Calculated properties

Calculations on Br4HgZn (I41/a, No. 88) with r2SCAN+rVV10 yield a density of states effective mass for electrons of 0.31 m₀, an effective density of states for electrons at T = 300 K of 4.2e+18 per cm³, an energy separation to the next conduction band of 0.90 eV, a hole mass of 1.7 m₀, a m*_DOS,h of 3.3 m₀ and a N_v at 300 K of 1.5e+20 per cm³.

With r2SCAN+rVV10, we obtain for Cl5Nd3S2 (P21/c, No. 14) a density of states effective mass for electrons of 3.7 m₀, an effective density of states for electrons at T = 300 K of 1.8e+20 per cm³, an energy separation to the next conduction band of 0.00 eV, a hole mass of 7.7 m₀, a m*_DOS,h of 9.1 m₀ and a N_v at 300 K of 6.9e+20 per cm³.

With r2SCAN+rVV10, we obtain for BiLi4Rb2Sb (Pmm2, No. 25) a density of states effective mass for electrons of 0.22 m₀, an effective density of states for electrons at T = 300 K of 2.5e+18 per cm³, an energy separation to the next conduction band of 0.78 eV, a hole mass of 0.41 m₀, a m*_DOS,h of 0.95 m₀ and a N_v at 300 K of 2.3e+19 per cm³.

Calculations on C14H13Cl2NO2S (P-1, No. 2) with r2SCAN+rVV10 yield a density of states effective mass for electrons of 6.2 m₀, an effective density of states for electrons at T = 300 K of 3.9e+20 per cm³, an energy separation to the next conduction band of 0.00 eV, a hole mass of 7.8 m₀, a m*_DOS,h of 6.7 m₀ and a N_v at 300 K of 4.3e+20 per cm³.

With r2SCAN+U, we obtain for AgMgNiF6 (C2/c) a density of states effective mass for electrons of 4.0 m₀, an effective density of states for electrons at T = 300 K of 2e+20 per cm³, an energy separation to the next conduction band of the same spin of 0.09 eV, an absolute energy difference between the majority- and minority-spin conduction band edges of 4.07 eV, a hole mass of 3.5 m₀ and a m*_DOS,h of 3.3 m₀.

With r2SCAN, we obtain for F8Gd2Ra (C2/m, No. 12) a density of states effective mass for electrons of 49 m₀, an effective density of states for electrons at T = 300 K of 8.5e+21 per cm³, an energy separation to the next conduction band of the same spin of 0.00 eV, an absolute energy difference between the majority- and minority-spin conduction band edges of 1.08 eV, a hole mass of 4.5 m₀ and a m*_DOS,h of 3.0 m₀.

Calculations on C8H18N4O6 (P21/c, No. 14) with r2SCAN+rVV10 yield a density of states effective mass for electrons of 6.7 m₀, an effective density of states for electrons at T = 300 K of 4.4e+20 per cm³, an energy separation to the next conduction band of 0.00 eV, a hole mass of 18 m₀, a m*_DOS,h of 16 m₀ and a N_v at 300 K of 1.6e+21 per cm³.

Calculations on B2H8Mn (I41/acd, No. 142) with r2SCAN yield a density of states effective mass for electrons of 2.5 m₀, an effective density of states for electrons at T = 300 K of 9.8e+19 per cm³, an energy separation to the next conduction band of the same spin of 0.32 eV, a hole mass of 7.4 m₀, a m*_DOS,h of 5.4 m₀ and a N_v at 300 K of 3.1e+20 per cm³.

Calculations on CoH8Li2Pr (P-3m1, No. 164) with r2SCAN yield a density of states effective mass for electrons of 1.4 m₀, an effective density of states for electrons at T = 300 K of 4.3e+19 per cm³, an energy separation to the next conduction band of 1.25 eV, a hole mass of 0.33 m₀, a m*_DOS,h of 0.55 m₀ and a N_v at 300 K of 1e+19 per cm³.

With r2SCAN+rVV10, we obtain for Cl7Nb3Se5 (P21/m, No. 11) a density of states effective mass for electrons of 9.2 m₀, an effective density of states for electrons at T = 300 K of 7e+20 per cm³, an energy separation to the next conduction band of 0.00 eV, a hole mass of 1.8 m₀, a m*_DOS,h of 3.4 m₀ and a N_v at 300 K of 1.6e+20 per cm³.

With r2SCAN+rVV10, we obtain for B2Br8CsRb (P-3, No. 147) a density of states effective mass for electrons of 0.49 m₀, an effective density of states for electrons at T = 300 K of 8.7e+18 per cm³, an energy separation to the next conduction band of 0.16 eV, a hole mass of 6.6 m₀, a m*_DOS,h of 9.5 m₀ and a N_v at 300 K of 7.3e+20 per cm³.

With r2SCAN, we obtain for BiGaGeO5 (C2/c, No. 15) a density of states effective mass for electrons of 1.7 m₀, an effective density of states for electrons at T = 300 K of 5.8e+19 per cm³, an energy separation to the next conduction band of 1.49 eV, a hole mass of 1.6 m₀, a m*_DOS,h of 2.2 m₀ and a N_v at 300 K of 8.5e+19 per cm³.

With r2SCAN+U+rVV10, we obtain for C3H7NNiO7 (P212121, No. 19) a density of states effective mass for electrons of 7.8 m₀, an effective density of states for electrons at T = 300 K of 5.5e+20 per cm³, an energy separation to the next conduction band of the same spin of 0.00 eV, a hole mass of 20 m₀, a m*_DOS,h of 14 m₀ and a N_v at 300 K of 1.3e+21 per cm³.

With r2SCAN+rVV10, we obtain for In2S5Zn2 (P63mc, No. 186) a density of states effective mass for electrons of 0.17 m₀, an effective density of states for electrons at T = 300 K of 1.8e+18 per cm³, an energy separation to the next conduction band of 0.20 eV, a hole mass of 0.88 m₀, a m*_DOS,h of 2.2 m₀ and a N_v at 300 K of 8.1e+19 per cm³.

With r2SCAN, we obtain for GaMgNaO12S3 (R3c, No. 161) a density of states effective mass for electrons of 0.52 m₀, an effective density of states for electrons at T = 300 K of 9.5e+18 per cm³, an energy separation to the next conduction band of 2.26 eV, a hole mass of 2.4 m₀, a m*_DOS,h of 2.7 m₀ and a N_v at 300 K of 1.1e+20 per cm³.

Calculations on ZnMo2O4 (P1) with r2SCAN+U yield a density of states effective mass for electrons of 0.48 m₀, an effective density of states for electrons at T = 300 K of 8.3e+18 per cm³, an energy separation to the next conduction band of the same spin of 0.45 eV, a hole mass of 8.4 m₀, a m*_DOS,h of 4.6 m₀ and a N_v at 300 K of 2.4e+20 per cm³.